Within rVV10, triclinic C4H15B11Br6Sn (space group P-1, no. 2) is found to have a mean electron effective mass of 0.92 electron masses. monoclinic ZrMoWO8 (space group Cm, no. 8) (under 3 GPa) was studied in LDA (remark: doubtful), where its mean electron effective mass equals 1.52 electron masses. Cd5HgSSe5 (space group R3) was studied in GGA-PBEsol, where its mean electron effective mass equals 0.04 electron masses. tetragonal LiCd2GaS4 (space group I-4, no. 82) ((001)-plane biaxial strain: +1.5%) was studied in mBEEF, where its mean electron effective mass equals 0.26 electron masses. Within rVV10, COSe (space group R3m) (at 1 GPa) (remark: doubtful) is found to have a mean electron effective mass of 1.20 electron masses. CuGaSiTe4 (space group I-4) (on the lattice of CuInSiTe4) was studied in GGA-PBEsol (remark: doubtful), where its mean electron effective mass equals 0.22 electron masses. orthorhombic Mg3TeSe2 (space group Immm, no. 71) ((010)-plane biaxial strain: +2%) was studied in WC, where its mean electron effective mass equals 0.26 electron masses. Within HSE, tetragonal Al4BSb5 (space group I-4m2, no. 119) is found to have a mean electron effective mass of 0.19 electron masses. Within r2SCAN+rVV10, ZrMo2O8 (space group P-3m1) (at 4.5 GPa) is found to have a mean electron effective mass of 0.86 electron masses. S2As2O9 (space group P21/c) was studied in LMBJ, where its mean electron effective mass equals 1.80 electron masses. tetragonal CSe2 (carbon diselenide) (space group P4_2/mnm, no. 136) was studied in v2-sregTM, where its mean electron effective mass equals 1.29 electron masses. triclinic C14H4Cl6N4 (space group P-1, no. 2) was studied in r2SCAN+D3(BJ) (remark: doubtful), where its mean electron effective mass equals 4.73 electron masses. cubic NaBaHgBi (space group F-43m, no. 216) ((111)-plane biaxial strain: +1%) was studied in MS2 (remark: doubtful), where its mean electron effective mass equals 0.17 electron masses. Within GLLB-SC, tetragonal Ag2ZnF4 (space group I4/mmm, no. 139) is found to have a mean electron effective mass of 0.48 electron masses. orthorhombic ordered Ge0.4Si0.6 (space group Imma, no. 74) ((010)-plane biaxial strain: +1%) was studied in r²SCAN (remark: doubtful), where its mean electron effective mass equals 0.22 electron masses. rhombohedral BaB2PbO6 (space group R-3, no. 148) was studied in N12, where its mean electron effective mass equals 0.97 electron masses. cubic Xe (xenon) (space group Im-3m, no. 229) was studied in rVV10, where its mean electron effective mass equals 0.36 electron masses. Within GGA-PBEsol, orthorhombic SrIn2O4 (strontium indate) (space group Ama2, no. 40) (biaxially strained by +1.5% in the (001) plane, cell otherwise fixed) is found to have a mean electron effective mass of 0.30 electron masses. Within GGA-PBEsol, trigonal SrTiV2O8 (space group P-3m1, no. 164) (biaxially strained by +3.6% in the (11-20) plane, cell otherwise fixed) is found to have a mean electron effective mass of 1.07 electron masses. zircon-type yttrium orthovanadate ((100)-plane biaxial strain: +1%) was studied in GGA-PBEsol, where its mean electron effective mass equals 1.11 electron masses. NaMnAsO4 (space group I-4) was studied in MVS, where its mean electron effective mass equals 0.45 electron masses. Within rSCAN, CuGaSi2O6 (space group R3) (+1% biaxial strain in the (0001) plane) is found to have a mean electron effective mass of 0.36 electron masses. trigonal ordered Hf0.75Zr0.25S1.25Se0.75 (space group P3m1, no. 156) was studied in r2SCAN+D3(BJ), where its mean electron effective mass equals 0.49 electron masses. triclinic Li2ScGaSe2Te2 (space group P1, no. 1) was studied in AM05 (remark: doubtful), where its mean electron effective mass equals 0.77 electron masses. trigonal CsSnBiBr6 (space group P312, no. 149) was studied in vdW-DF-cx, where its mean electron effective mass equals 0.72 electron masses. Within GGA-PBEsol, monoclinic Ta2O5 (tantalum pentoxide) (space group C2/m, no. 12) is found to have a mean electron effective mass of 0.72 electron masses. MgAs2O6 (space group P-31m) was studied in GGA-PBEsol, where its mean electron effective mass equals 0.35 electron masses. 2H-tungsten disulfide (+1.2% [11-20]/[1-100] shear strain) was studied in r2SCAN+D3(BJ) (remark: doubtful), where its mean electron effective mass equals 0.54 electron masses. Bi2InS4I (space group C2/m) was studied in BLYP, where its mean electron effective mass equals 0.37 electron masses. Within rVV10, C10H24Cu2N4O8 (space group P-1) (remark: not the ground state; doubtful: two programs disagree under rVV10) is found to have a mean electron effective mass of 5.08 electron masses. monoclinic LiH3NBr (space group P2_1, no. 4) was studied in OFR2, where its mean electron effective mass equals 0.45 electron masses. Within r²SCAN, monoclinic Li2MnSnS4 (space group Pc, no. 7) is found to have a mean electron effective mass of 0.88 electron masses.